tetragonal HfO2(100)/β-TeO3(11-20) interface, fit 2 by r2SCAN+rVV10 => separation work 1.96 J m-2, shortest distance across the interface 1.84 Å, interfacial dipole -1.49 eV
cubic MgSe2(100)/cubic PbTe(100) interface by r2SCAN+rVV10 => separation work 0.628 J m-2, shortest distance across the interface 2.96 Å, interfacial dipole 0.342 eV
bcc Li(100)/α-MoB(001) interface by r2SCAN+rVV10 => separation work 2.06 J m-2, shortest distance across the interface 2.23 Å, V_CPD -1.62 eV
F-43m CdTe(110) on R-3m RbNdSe2(10-14) by r2SCAN+rVV10 => separation work 0.386 J m-2, shortest distance across the interface 2.72 Å, interfacial dipole 0.874 eV
cubic CsPbBr3(110)/spinel ZnCr2O4(110) interface, fit 2 by r2SCAN+rVV10 => separation work 0.789 J m-2, shortest distance across the interface 2.30 Å, interfacial dipole -0.0653 eV
body-centered tetragonal In(101)/hexagonal Hf2S(0001) interface, fit 4 by r2SCAN+rVV10 => separation work 2.78 J m-2, shortest distance across the interface 3.08 Å, V_CPD -0.515 eV
α-Pt2Si(101)/trigonal Zr5Te6(10-10) interface by r2SCAN+rVV10 => separation work 1.93 J m-2, shortest distance across the interface 2.82 Å, V_CPD 0.722 eV
F-43m AlSb(110) on Cmcm Ta3N5(001) by r2SCAN+rVV10 => separation work 1.04 J m-2, shortest distance across the interface 1.90 Å, interfacial dipole 1.20 eV
cubic V3Ge(111)/fcc Cu(111) interface by r2SCAN+rVV10 => separation work 3.43 J m-2, shortest distance across the interface 2.47 Å, V_CPD -1.00 eV
tetragonal Mo5Si3(100)/cubic C(100) interface, fit 2 by r2SCAN+rVV10 (remark: this method failed a lab check: work of separation) => separation work 3.74 J m-2
cubic Ca(100)/cubic IrP3(100) interface by r2SCAN+rVV10 (remark: this method failed a lab check: work of separation) => separation work 2.87 J m-2
cubic CsBr(110)/orthorhombic Ta3N5(001) interface by r2SCAN+rVV10 => separation work 0.549 J m-2, shortest distance across the interface 2.80 Å, interfacial dipole -1.21 eV